| Formula | Space group | Method | Remark | Enthalpy of mixing ΔH_mix from the F4̄3m end members AlN and InN [meV atom⁻¹] |
|---|---|---|---|---|
| ordered Al₀.₅In₀.₅N | P4̄m2 | RPA@r²SCAN | - | 59.98 |
| AlIn3N4 | P-43m | PBEsol0 | doubtful: it includes the strain energy of another functional's geometry | 34.41 |
| ordered Al₀.₇₅In₀.₂₅N | P4̄3m | RPA@r²SCAN | - | 57.35 |